First-principles data

According to HSE, a substitutional carbon impurity at the oxygen site adjacent to a substitutional silicon impurity at the gallium site in β-Ga₂O₃ (charge 0, spin 1/2, on the Ga site with 4 O at a mean 1.84 Å and the O site with 3 Ga at a mean 1.87 Å, about C1 symmetry, nucleus: Ga with 1 C at 1.94 Å and 5 O at 1.98 to 2.20 Å, 1.94 Å from the atom with the most spin) (remark: the isotropic part lacks core polarization) has a ⁶⁹Ga principal hyperfine coupling constant (smallest in magnitude) of -189 MHz, an intermediate-magnitude principal value of the ⁶⁹Ga hyperfine tensor of -202 MHz and a principal value of A(⁶⁹Ga) with the greatest magnitude of -204 MHz.